## an O vacancy in a stack of monoclinic HfO2(010) between TiN(001) electrodes with 3.7 more O per nm², 7.0 Å from the electrode's outer plane at interface 2, in the monoclinic HfO2, at a site bonded to 4 Hf, 9.4×10¹³ per cm²
hybrid DFT (HSE06) results
remark: one site in one model; the defect moves or rebonds away from this site; includes another atom's leaving its site; only metastable here; includes a wider rearrangement of the stack; not checked against measurements
formation energy with EF at the electrode Fermi level, relative to O2 molecules: 6.39 eV
electrode scavenging energy for this O, substituting an interior N that is pushed to or towards the interface, negative if favorable: 7.42 eV
reaction energy for O scavenging from this site by an existing N vacancy in the electrode (negative = exothermic): 2.59 eV
segregation energy of this site's O to the nearer interface (negative = segregation favored): 4.15 eV

## Cl_O in the W(110)–m-HfO2(010)–W(110) capacitor stack, 1.9 Å from the outermost atomic plane of the electrode at interface 1, coordinated by 1 Hf and 2 W, 9.4×10¹³ cm⁻²
hybrid DFT (HSE06) results
remark: one site in one model; includes another atom's leaving its site; not checked against measurements
formation energy with the electron reservoir at the electrode Fermi level and Cl2 and O2 molecules as the atomic reservoirs: 2.34 eV